Simulation summary

Task: estimate the r2SCAN result for Mn2TiO6 in P1.
Answer: crystal density 4.63 g/cc, formation energy ΔE<sub>cp</sub> relative to the most competing phases 31 meV atom⁻¹ and cohesive energy (E<sub>coh</sub>) 5.55 eV atom⁻¹

Q: What does r2SCAN+U give for NdCr19O48 in R3 (temperature: 300) (remark: without scattering by spins)?
A: The largest principal value of the r2SCAN+U BTE lattice thermal conductivity tensor at 300 K is 1.08 W/m-K, the directionally averaged isotopically pure lattice thermal conductivity κ<sub>lat</sub> at 300 K from the Boltzmann transport equation with r²SCAN+U is 1.02 W/m-K, the r2SCAN+U phonon thermal conductivity in the a direction at 300 K from Boltzmann transport theory is 1.08 W/m-K, the b-axis lattice thermal conductivity κ<sub>l</sub> at T = 300 K from Boltzmann transport theory at the r²SCAN+U level is 1.08 W/m-K and the r²SCAN+U Boltzmann transport lattice thermal conductivity κ<sub>lat</sub> along [001] at 300 K is 0.91 W/m-K.

Q: What does phonons at Γ and the response to a field (r2SCAN+rVV10) give for Cd1 Sb2 in I4<sub>1</sub>22 (temperature: 600, bands: hse06, carriers: electrons, doping: 19)?
A: The zero-frequency dielectric constant ε(0) given to AMSET is 26.5 and the effective polar phonon energy is 9 meV.

Q: What does DD-RSH-CAM with spin-orbit coupling give for CsKAs in R-3m?
A: The calculated bandgap difference (lowest direct − fundamental, DD-RSH-CAM) is 0.28 eV.